CsCl-type LiAg; rSCAN; calculated band gap 0.0 eV
In3PSb2 in P3m1, (11-20) surface, 8.9 Å film; DFT (PBEsol); calculated band gap 0.8 eV
Ga5PAs4 in No. 160; HSE06+D3(BJ); calculated band gap 1.3 eV [experiment: GaP0.2As0.8 (alloy, F-43m): band gap = 1.65 eV (300 K, direct, electroreflectance)]
PdNi in No. 166; DFT (r2SCAN); calculated band gap 0.0 eV
In3Al2P3As2 in R3m, (11-20) surface, 6.2 Å film; DFT (PBE); calculated band gap 0.6 eV
rhombohedral moly disulfide, sheet, 3 layers; HSE06@PBE (remark: doubtful: the step to a band edge, which was taken from another method's bands, may not hold here); calculated band gap 1.6 eV
Au5CuSn6 in P-3m1; DFT (PBE); calculated band gap 0.0 eV
half-Heusler ZrNiSn in F-43m, (110) surface, 4.3 Å film; DFT (LDA); calculated band gap 0.3 eV [experiment: bulk ZrNiSn (half-Heusler, F-43m): band gap = 0.66 eV (single crystal, ARPES)]